Simulation summary

Task: estimate the vdW-DF-cx result for trigonal AlGa$_{3}$Te$_{2}$SeS (No. 156) (remark: doubtful: it includes the strain energy of another functional's geometry).
Answer: ΔE$_{mix}$ vs. P3m1 Ga$_{4}$Te$_{2}$SeS and P3m1 Al$_{4}$Te$_{2}$SeS 14.66 meV per atom